{"formula": "Ir2NiAgAl4", "sg": "Cmmm", "xc": "r2SCAN", "N(E) within ~0.2 eV of EF [states/eV per atom]": 0.296}
{"formula": "tetragonal Ir2ZrCa", "sg": "No. 123", "case": "biaxial ε∥ = -1.5%, (001) plane", "xc": "r2SCAN", "remark": "doubtful", "N(E) within ~0.2 eV of EF [states/eV per atom]": 0.337, "mean magnitude of the group velocity on the Fermi surface [10⁵ m/s]": 6.777}
{"formula": "Mn5Fe", "sg": "P-62m", "case": "+3.38% shear strain between [11-20] and [1-100]", "xc": "HISS", "N(E) within ~0.2 eV of EF [states/eV per atom]": 0.763, "strain energy per atom [meV per atom]": -110.9, "σ_shear [GPa]": -15.58}
{"formula": "TiRuW2N4", "sg": "Pmm2", "xc": "rSCAN", "N(E) within ~0.2 eV of EF [states/eV per atom]": 0.425}
{"formula": "BAl3P3Sb", "sg": "P3m1", "xc": "TASK", "N(E) within ~0.2 eV of EF [states/eV per atom]": 0.108}
{"formula": "tetragonal MnCu4Se4", "sg": "No. 121", "case": "at a pressure of 16 GPa", "xc": "PBEsol+SOC", "N(E) within ~0.2 eV of EF [states/eV per atom]": 0.314, "largest local spin magnetic moment μ_spin [Bohr magnetons]": 3.087, "magnitude of the largest atomic orbital magnetic moment [Bohr magnetons]": 0.020}
{"formula": "IrO2", "sg": "P42/mnm", "case": "+2% uniaxial strain along [110]", "xc": "SCAN", "N(E) within ~0.2 eV of EF [states/eV per atom]": 0.484}
{"formula": "tetragonal TiCuP2", "sg": "No. 129", "case": "lattice fixed to that of CuZrP2", "xc": "vdW-DF-cx", "remark": "doubtful: the average over energy may be far from the value at the Fermi level itself, and can even change the other way", "N(E) within ~0.2 eV of EF [states/eV per atom]": 0.421}
{"formula": "hexagonal Au2ScMgSi2", "sg": "No. 187", "xc": "PBEsol", "N(E) within ~0.2 eV of EF [states/eV per atom]": 0.329, "Hill-averaged shear modulus GH [GPa]": 59.14, "VRH Young's modulus [GPa]": 151.3, "second-order elastic constant C11 [GPa]": 225.8, "second-order elastic constant C12 [GPa]": 98.30, "second-order elastic constant C13 [GPa]": 66.67}
{"formula": "tetragonal Ni2Nb2Y", "sg": "No. 139", "xc": "r2SCAN", "N(E) within ~0.2 eV of EF [states/eV per atom]": 1.371}
{"formula": "orthorhombic Ag3Zr2Ge", "sg": "No. 25", "case": "lattice fixed to that of Zr2Zn3Ge", "xc": "HSE12s", "N(E) within ~0.2 eV of EF [states/eV per atom]": 0.555}
{"formula": "TiCuZn", "sg": "P4mm", "case": "on the lattice of TiRhZn", "xc": "PBEsol", "N(E) within ~0.2 eV of EF [states/eV per atom]": 0.854, "spin polarisation in the vicinity of the Fermi level [%]": 3.37, "largest local spin magnetic moment μ_spin [Bohr magnetons]": 0.471, "ħω_p (directional average) [eV]": 3.922, "ħω_p,ab [eV]": 4.109, "Drude plasma frequency for light polarized along c [eV]": 3.521}
{"formula": "rhombohedral Ge3C", "sg": "No. 166", "case": "biaxial ε∥ = +2.4%, (0001) plane", "xc": "GFN1-xTB (tight binding)", "N(E) within ~0.2 eV of EF [states/eV per atom]": 0.097, "strain energy per atom [meV per atom]": 11.65, "direction-averaged in-plane stress σip (positive for tension) [GPa]": 3.897}
{"formula": "alpha-Bi", "case": "-1.5% uniaxial strain parallel to [1-100]", "xc": "r2SCAN", "N(E) within ~0.2 eV of EF [states/eV per atom]": 0.075, "strain energy per atom [meV per atom]": 1.111, "tension-positive uniaxial stress [GPa]": -0.653}
{"formula": "tetragonal PtTa", "sg": "No. 129", "xc": "LDA", "N(E) within ~0.2 eV of EF [states/eV per atom]": 0.479, "mean magnitude of the group velocity on the Fermi surface [10⁵ m/s]": 5.511}
{"formula": "tetragonal Ga2NiPtCa", "sg": "No. 119", "xc": "HSE06", "N(E) within ~0.2 eV of EF [states/eV per atom]": 0.317}
{"formula": "tetragonal Zn2TaTi", "sg": "No. 123", "xc": "r2SCAN", "N(E) within ~0.2 eV of EF [states/eV per atom]": 0.425, "mean magnitude of the group velocity on the Fermi surface [10⁵ m/s]": 5.841, "spin polarisation in the vicinity of the Fermi level [%]": 8.34, "largest local spin magnetic moment μ_spin [Bohr magnetons]": 0.841}
{"formula": "cubic InSr3O", "sg": "No. 221", "case": "lattice fixed to that of Ba3InO", "xc": "HSE06", "N(E) within ~0.2 eV of EF [states/eV per atom]": 0.640}
{"formula": "orthorhombic CuIr2Y2", "sg": "No. 71", "case": "lattice fixed to that of Y2Ir2Ag", "xc": "LDA", "N(E) within ~0.2 eV of EF [states/eV per atom]": 0.534}
{"formula": "trigonal WTiC", "sg": "No. 157", "xc": "r2SCAN+SOC", "N(E) within ~0.2 eV of EF [states/eV per atom]": 0.409}
{"formula": "cubic RaRbF6", "sg": "No. 200", "case": "+1% uniaxial strain parallel to [001]", "xc": "r2SCAN+SOC", "N(E) within ~0.2 eV of EF [states/eV per atom]": 1.325, "strain energy per atom [meV per atom]": 0.106, "tension-positive uniaxial stress [GPa]": 0.172}
{"formula": "tetragonal Ni2IrMgC", "sg": "No. 123", "xc": "r2SCAN", "N(E) within ~0.2 eV of EF [states/eV per atom]": 0.528, "ħω_p (directional average) [eV]": 3.724, "ħω_p,ab [eV]": 3.450, "Drude plasma frequency for light polarized along c [eV]": 4.218, "ρ × λ (directional average) [10⁻¹⁶ Ω m²]": 13.49, "(ρλ)_ab [10⁻¹⁶ Ω m²]": 16.21}
{"formula": "tetragonal Ir4TaMg3", "sg": "No. 123", "xc": "r2SCAN", "N(E) within ~0.2 eV of EF [states/eV per atom]": 0.197}
{"formula": "cubic InAuMg", "sg": "No. 216", "case": "lattice fixed to that of MgPtIn", "xc": "LAK", "N(E) within ~0.2 eV of EF [states/eV per atom]": 0.369, "mean magnitude of the group velocity on the Fermi surface [10⁵ m/s]": 11.40}